Simulation summary

Compound  Space group  System  Functional  Remark  Result
GdCoNi4  Cmmm, #65  +0.5% uniaxial deformation along [100]  PET-OMat-S (machine-learned potential)  -  strain energy Es 0.164 meV atom⁻¹; uniaxial stress (tension positive) 0.767 GPa
SnSiS2Se2  -  free-standing 2D crystal, isotropic in-plane strain of -1.2%  PBEsol  -  strain energy Es 3.946 meV atom⁻¹; mean in-plane stress (σxx + σyy)/2 (negative in compression) -1.378 N/m
gamma-C2S  Pnma, #62  -4.5% (001) biaxial strain  rigid-ion Morse (force field)  -  strain energy Es 26.09 meV atom⁻¹; mean in-plane stress σ∥ (positive = tensile) -7.115 GPa
Al3GaP4  Cm, #8  uniaxially strained by +3.6% along [010], zero transverse strain  PET-MAD-S 1.6 (machine-learned potential)  -  strain energy Es 11.90 meV atom⁻¹; uniaxial stress (tension positive) 5.060 GPa
SrNb2C2  P2/m  +1% biaxial strain in the (010) plane  SevenNet-l3i5 (machine-learned potential)  -  strain energy Es 2.570 meV atom⁻¹; mean in-plane stress σ∥ (positive = tensile) 2.259 GPa
ZrW2  Fd-3m  +1.5% biaxial strain in the (001) plane  EAM (force field)  -  strain energy Es 9.108 meV atom⁻¹; mean in-plane stress σ∥ (positive = tensile) 5.135 GPa
NiFe  P4mm  -0.5% biaxial strain in the (001) plane  EAM (force field)  -  strain energy Es 0.231 meV atom⁻¹; mean in-plane stress σ∥ (positive = tensile) -0.726 GPa
SiGe3  P3m1  -0.75% biaxial strain in the (0001) plane  MACE-MPA-0 (machine-learned potential)  -  strain energy Es 1.397 meV atom⁻¹; mean in-plane stress σ∥ (positive = tensile) -1.337 GPa
PdPtCo2O4  P2/m, #10  +0.75% (010) biaxial strain  PBE  -  strain energy Es 1.609 meV atom⁻¹; mean in-plane stress σ∥ (positive = tensile) 3.437 GPa
NiSnNb2O8  C2/m, #12  -0.5% (001) biaxial strain  PET-OMat-S (machine-learned potential)  -  strain energy Es 0.439 meV atom⁻¹; mean in-plane stress σ∥ (positive = tensile) -0.967 GPa
rock-salt MgSe  Fm-3m  +0.75% uniaxial strain along [110]  PBE  -  strain energy Es 0.368 meV atom⁻¹; uniaxial stress (tension positive) 0.748 GPa
Hf2Nb2CrN5  I4/mmm, #139  -2.4% (001) biaxial strain  PET-OMat-S (machine-learned potential)  -  strain energy Es 21.76 meV atom⁻¹; mean in-plane stress σ∥ (positive = tensile) -14.12 GPa
rutile titania  P42/mnm, #136  (001) in-plane biaxial strain of +1%, no out-of-plane cell relaxation  r2SCAN  -  strain energy Es 3.065 meV atom⁻¹; mean in-plane stress σ∥ (positive = tensile) 4.584 GPa
Ag2V3S6Te  P-62m, #189  uniaxially strained by +2.4% along [1-100], zero transverse strain  PET-OMat-S (machine-learned potential)  -  strain energy Es 4.088 meV atom⁻¹; uniaxial stress (tension positive) 3.006 GPa
CrTiCN  Cm, #8  under +2.4% shear between [001] and [010]  PET-OMat-S (machine-learned potential)  -  strain energy Es 1.537 meV atom⁻¹; shear stress component 2.214 GPa
bismuth(III) telluride (Bi2Te3)  -  free-standing 2D crystal, isotropic in-plane strain of +1%  PBE  -  strain energy Es 1.359 meV atom⁻¹; mean in-plane stress (σxx + σyy)/2 (negative in compression) 0.640 N/m
γ-Si3N4  Fd-3m  +0.8% biaxial strain in the (110) plane  PBEsol  -  strain energy Es 2.391 meV atom⁻¹; mean in-plane stress σ∥ (positive = tensile) 6.020 GPa
HfTiSe4  Cmmm, #65  +4.5% uniaxial deformation along [100]  PET-MAD-S 1.6 (machine-learned potential)  -  strain energy Es 20.49 meV atom⁻¹; uniaxial stress (tension positive) 5.775 GPa
InGaPAs  R3m, #160  uniaxially strained by +1.5% along [0001], zero transverse strain  r2SCAN  -  strain energy Es 2.371 meV atom⁻¹; uniaxial stress (tension positive) 2.152 GPa
Al2SeS  P3m1, #156  +3% (0001) biaxial strain  PET-OMAD-S+D3(BJ) (machine-learned potential)  -  strain energy Es 13.55 meV atom⁻¹; mean in-plane stress σ∥ (positive = tensile) 3.167 GPa
Nb2CAs MAX phase  P63/mmc, #194  +2.4% (0001) biaxial strain  PET-OMat-S (machine-learned potential)  -  strain energy Es 16.92 meV atom⁻¹; mean in-plane stress σ∥ (positive = tensile) 7.142 GPa
NbVNi6  C2/m, #12  +1% uniaxial deformation along [001]  MACE-MPA-0 (machine-learned potential)  -  strain energy Es 0.671 meV atom⁻¹; uniaxial stress (tension positive) 1.832 GPa
SiGe  Pnma, #62  +3% uniaxial deformation along [010]  PBE  -  strain energy Es 8.488 meV atom⁻¹; uniaxial stress (tension positive) 3.886 GPa
GaAlNP  Pmc21, #26  -1.5% (001) biaxial strain  SevenNet-l3i5 (machine-learned potential)  -  strain energy Es 3.253 meV atom⁻¹; mean in-plane stress σ∥ (positive = tensile) -2.369 GPa
PbSi2Ge3  C222, #21  (010) in-plane biaxial strain of +3%, no out-of-plane cell relaxation  PET-OMAD-S (machine-learned potential)  -  strain energy Es 16.81 meV atom⁻¹; mean in-plane stress σ∥ (positive = tensile) 3.519 GPa
BaSrZr2O6  P4/mmm  +1.5% biaxial strain in the (001) plane, other dimensions held  rigid-ion Morse (force field)  -  strain energy Es 8.866 meV atom⁻¹; mean in-plane stress σ∥ (positive = tensile) 6.227 GPa
K2CaC2O6  R-3m  -1% biaxial strain in the (10-10) plane  PBEsol  -  strain energy Es 1.066 meV atom⁻¹; mean in-plane stress σ∥ (positive = tensile) -0.988 GPa
Y2Sc3N5  R-3m, #166  +0.5% (0001) biaxial strain  PET-OMat-S+D3(BJ) (machine-learned potential)  -  strain energy Es 0.780 meV atom⁻¹; mean in-plane stress σ∥ (positive = tensile) 2.014 GPa
Sn3Ge4Te7  C2/m, #12  -1.5% (010) biaxial strain  r2SCAN  -  strain energy Es 4.707 meV atom⁻¹; mean in-plane stress σ∥ (positive = tensile) -1.711 GPa
Ru5Co  P-3m1, #164  -1.5% (0001) biaxial strain  MACE-MPA-0 (machine-learned potential)  -  strain energy Es 13.80 meV atom⁻¹; mean in-plane stress σ∥ (positive = tensile) -11.23 GPa
Sr2CaTi2O7  I4mm  -0.75% uniaxial strain along [001]  rigid-ion Morse (force field)  -  strain energy Es 0.363 meV atom⁻¹; uniaxial stress (tension positive) -1.220 GPa
CaCu5-type NdPt5  -  +2% uniaxial deformation along [0001]  PBE  doubtful  strain energy Es 5.938 meV atom⁻¹